Calculated properties

* monoclinic ScVO$_4$ (P2/c, No. 13): r²SCAN density ρ 4.34 g/cm^3, decomposition energy ΔE$_d$ (compound minus competing phases) 57 meV per atom, cohesive energy per atom 6.43 eV atom⁻¹; vs lab value: ScVO4 (I41/amd): density 3600 kg/m³
* orthorhombic CsTcCl$_5$ (Pmmn, No. 59): r²SCAN+rVV10 net magnetization 0.00 μ_B/atom
* monoclinic AgRuF$_7$ (C2/c, No. 15): r²SCAN net magnetization 0.00 μ_B/atom
* rhombohedral AgPbSeF (R$\bar{3}$m, No. 166): r²SCAN+rVV10 density ρ 7.97 g/cm^3, decomposition energy ΔE$_d$ (compound minus competing phases) 59 meV per atom, cohesive energy per atom 3.59 eV atom⁻¹
* K2S2O7 (C2): HSE calculated E$_g$ 7.06 eV
* HfSnSe2S (Pmn21): HSE06+D3 formation energy -1.17 eV atom⁻¹
* tetragonal Cs$_2$SrSnI$_6$ (P4/mmm, No. 123): HSE calculated E$_g$ 1.44 eV
* hexagonal GdPtSn (P$\bar{6}$2m, No. 189): r²SCAN V/N 22.0 Å³/atom
* KErTe2 (R-3m): optB86b-vdW density ρ 5.57 g/cm^3
* MnCrTeO6 (Pc), double counting: following, kelvin: 600: PBEsol+DMFT at 600 K proportion of states on the magnetic ions at that gap's poorer edge 44 %
* trigonal Li$_2$Mg$_3$C$_9$Cl$_8$ (P$\bar{3}$m1, No. 164): r²SCAN+rVV10 net magnetization 0.00 μ_B/atom
* hexagonal MgMn$_4$Te$_5$ (P6$_3$/mmc, No. 194): r²SCAN+rVV10 density ρ 5.97 g/cm^3, cohesive energy per atom 3.45 eV atom⁻¹
* rhombohedral TlBiPo$_2$ (R$\bar{3}$m, No. 166): r²SCAN+rVV10 incompressibility 34 GPa
* AlSi2O5(OH) (P-1): r²SCAN+D4 formation energy -2.84 eV atom⁻¹; vs lab value: formation enthalpy -5628.8 kJ/mol for Al2Si4O10(OH)2 (pyrophyllite, 298.15 K)
* monoclinic P$_3$N$_3$Br$_{10}$ (Cm, No. 8): r²SCAN+rVV10 V/N 30.4 Å³/atom
* Ni$_2$CoGa Heusler alloy: r²SCAN net magnetization 0.00 μ_B/atom
* tetragonal Mn$_2$Ge (I4/mmm, No. 139): r²SCAN energy by which FM order is favored over the best competing order -43 meV per magnetic atom
* orthorhombic Rb$_2$Zn$_3$S$_4$ (Ibam, No. 72): GGA-PBE V/N 24.9 Å³/atom
* orthorhombic ScOsBe$_2$B$_2$ (Cmmm, No. 65), without spin polarization: r²SCAN calculated E$_g$ 0.00 eV
* rhombohedral Cs$_4$Bi$_2$MnCl$_{12}$ (R$\bar{3}$m, No. 166): r²SCAN+rVV10 V/N 31.0 Å³/atom
* monoclinic Li2ZrO3 (C2/c): r²SCANh V/N 10.1 Å³/atom
* Cu2Fe2TeS3 (C2): GGA-PBEsol formation energy -0.25 eV atom⁻¹
* orthorhombic BaSmCuSe$_3$ (Cmcm, No. 63): GGA-PBE formation energy -1.59 eV atom⁻¹
* tetragonal LaYNb$_2$O$_8$ (I$\bar{4}$, No. 82): r²SCAN density ρ 5.66 g/cm^3, decomposition energy ΔE$_d$ (compound minus competing phases) 16 meV per atom, cohesive energy per atom 7.06 eV atom⁻¹